* Zn₆Sb₃AsO₁₂ (No. 7): DFT (PBEsol) mean distance from As to its 3 nearest neighbours 1.796 Å, mean distance from Sb to its 3 nearest neighbours 1.969 Å
* La₄Cu₄As₃P (No. 44): r2SCAN meta-GGA mean distance from As to its 3 nearest neighbours 2.396 Å